Simulation summary

V3Cr2W7 (Immm) ((100) in-plane biaxial strain of +3.6%) was studied in DFT-LDA, where its near-Fermi-level density of states (DOS, window half-width ≈ 0.4 eV) equals 0.576 states/eV per atom.